Computed values

Compound  Symmetry  Case  Functional  Result
HfNb3Si2Ge2  No. 6  shear strain of +2.4% between the [001] and [010] directions  r2SCAN  electronic DOS in a window of about ±0.2 eV centered on the Fermi energy 0.521 states/eV per atom; energy relative to the unstrained structure 3.625 meV per atom; shear stress component 2.979 GPa
Ni2NbGe2 (nickel niobium germanide)  No. 139  -  PBEsol  elastic stiffness c33 279.2 GPa; elastic stiffness c44 57.50 GPa; polycrystalline Poisson's ratio ν (Hill average) 0.362; longitudinal acoustic velocity (polycrystalline average) 5.489 km s⁻¹; polycrystalline shear wave velocity 2.552 km s⁻¹; elastic Debye temperature θ_D 357.5 K
Zr4Mo4SiGe3  No. 6  -  PET-OMAD-S (machine-learned potential)  formation energy from the elements -0.69 eV atom⁻¹
LiCd2GaSe4 (lithium cadmium gallium selenide)  No. 121  -  PBEsol  formation energy from the elements -0.73 eV atom⁻¹
Ba2CaSe3  P-3m1  -  OFR2  hole conductivity effective mass (directional harmonic mean) 0.514 m₀
V-Ni compound VNi7  No. 225  +1% isotropic strain within the (001) plane  PET-OMat-S (machine-learned potential)  energy relative to the unstrained structure 1.553 meV per atom; average in-plane stress (tensile positive) 2.236 GPa
Ni-Cu-Al compound NiCuAl2  No. 123  -  PBEsol  electronic DOS in a window of about ±0.2 eV centered on the Fermi energy 0.217 states/eV per atom; Fermi velocity averaged over the Fermi surface 9.116 10⁵ m/s; Voigt–Reuss–Hill shear modulus 70.39 GPa; polycrystalline Young's modulus (Hill) 182.9 GPa; elastic stiffness c11 202.4 GPa; elastic stiffness c12 127.3 GPa
Mg2Hg4SSe5  No. 156  -2% isotropic strain within the (0001) plane  ωB97X  calculated bandgap 4.48 eV